Calculated properties

formula & space group & system & experimental value & functional & remark & result \\
\hline
Hf$_{3}$SnO$_{8}$ & P2 & - & - & r2SCAN+rVV10, with faces that a learned potential relaxed and DFT didn't & - & formation energy of a 5 nm nanoparticle from MLIP-relaxed slabs (no DFT relaxation) -3.179 eV per atom \\
CeScSi & I4/mmm & - & - & r2SCAN+rVV10 & - & total magnetic moment per atom 0.68 Bohr magnetons per atom \\
Hg3Se2S & Cc & - & - & HSE06 & - & density 7.76 g/cm3; energy above the convex hull of competing phases 3 meV atom⁻¹ \\
Sc$_{3}$MgPt$_{2}$ (100) & Pmc2$_{1}$ & - & - & r2SCAN & - & surface energy σ 1.35 J/m^2 \\
Mo3Pd13 & Amm2 & (111) surface & - & RPBE & on the MoPd3 side of (111), nearest to Mo & RPBE activation energy for H$_{2}$ dissociation from the gas phase 0.03 eV \\
SnVO4 & Cmmm & - & - & r2SCAN & - & ΔH$_{f}$ -2.21 eV per atom \\
Fe2Ni3 & C2/m & - & Fe0.4Ni0.6 (alloy, Fm-3m): saturation moment per atom 1.45 μB & r2SCAN+rVV10 & - & total magnetic moment per atom 1.59 Bohr magnetons per atom \\
Ca8Mn3N8 & C2/m & neutral N vacancy & - & r2SCAN & - & change in net magnetic moment per vacancy -0.97 μ_B \\
Zr$_{2}$TcFe$_{3}$ & P6$_{3}$/mmc & - & - & r2SCAN & - & maximum local moment m$_{max}$ 2.58 μ_B; magnetic polarization J 0.00 T; abs((N_↑ − N_↓)/(N_↑ + N_↓)) at E$_{F}$ 0.00 %; energy change from FM to the most stable non-FM ordering -19 meV per magnetic atom \\
Ga$_{7}$Nb$_{8}$BO$_{32}$ & Cm & - & - & r2SCANh & - & computed band gap with SOC 4.52 eV; density 5.02 g/cm3; energy above the convex hull of competing phases 51 meV atom⁻¹ \\
BaAl$_{2}$O$_{4}$ & Pnma & - & BaAl2O4 (P63): density 3.99 g/cm³ & r2SCAN & - & density 5.03 g/cm3; energy above the convex hull of competing phases 318 meV atom⁻¹; cohesive energy E$_{c}$ 5.95 eV per atom \\
TbPt2CuGa2 & Cmmm & (001) surface, sites: 2 & - & RPA, on RPBE's structures & - & RPA adsorption energy of CO -1.23 eV \\
NaBa$_{2}$Cu$_{3}$S$_{5}$ & C2/m & - & - & r2SCAN & - & ΔH$_{f}$ -1.20 eV per atom \\
Li3Ba2NbN4 & C2/c & (10-1) surface & - & r2SCAN+rVV10 & - & ionization potential (IP) 2.16 eV \\
Ag$_{16}$CuHg$_{7}$Si$_{8}$O$_{32}$ & P2 & - & - & r2SCAN & - & ΔH$_{f}$ -1.24 eV per atom \\
Sn$_{5}$Se$_{7}$ & C2/m & - & - & r2SCAN & - & total magnetic moment per atom 0.00 Bohr magnetons per atom \\
CoHf$_{2}$N$_{2}$ & I4/mmm & compare: mixture & - & BEEF-vdW against the same mixture relaxed again & - & BEEF-vdW energy relative to the mixture of competing phases -14 meV atom⁻¹ \\
Zn$_{2}$SnS$_{4}$ & I$\bar{4}$2m & - & - & HSE06 & - & ΔH$_{f}$ -0.71 eV per atom \\
Ti$_{15}$VSi$_{16}$ & Cm & V as a dilute alloying solute & - & r2SCAN & - & enthalpy of solution of the dopant -0.70 eV; dopant ΔH$_{sol}$ at saturation 0.50 eV; change in supercell volume induced by a single dopant atom -3.6 Å³; solute-vacancy binding energy 0.18 eV \\
RbNaTiO$_{3}$ & C2/c & - & - & DD-r2SCANH with spin-orbit coupling & - & energy by which the lowest direct gap exceeds the band gap with the DD-r2SCANH functional 0.07 eV \\
Pd$_{4}$Ge & P$\bar{1}$ & - & - & r2SCAN & −1.93 eV on another face & DFT-r2SCAN CO adsorption energy -1.702 eV \\
Sc$_{5}$Si$_{6}$ & Cmmm & - & - & r2SCAN & - & mean energy for a set of vacant lattice sites 0.94 eV \\
ordered Ga$_{0.5}$Al$_{0.5}$Sb & R3m & - & - & r2SCAN & - & minimum anti-site pair energy 0.00 eV \\
La$_{2}$Te$_{2}$S & Cmc2$_{1}$ & - & - & HSE06 & - & computed bandgap 1.85 eV \\